DFT results

Task: estimate the RPBE//rev-vdW-DF2 result for the reaction Zr(CH3C(CH2)CH3)CpCl2* → ZrCpCl2* + CH3C(CH2)CH3* on Al-terminated D023-ZrAl3(110) (remark: this method puts whole depositions too far uphill; a bond is so stretched that an adsorbate may be little more than its pieces).
Answer: reaction energy (each species adsorbed separately) -1.35 eV

Task: estimate the PBEsol on HSE06 geometries result for silicon-site silver (Ag(Si)) in 3C-SiC (3C polytype, charge -1, spin 1, about C3v symmetry, nucleus: C with 4 Si at 1.87 to 1.89 Å, 2.91 Å from the atom with the most spin, mean of 3 alike).
Answer: isotropic ¹³C hyperfine coupling a 2.63 MHz, axial ¹³C hyperfine coupling b (A∥ = a + 2b) 1.43 MHz and net spin on the atom (in its Voronoi cell) 0.025 electrons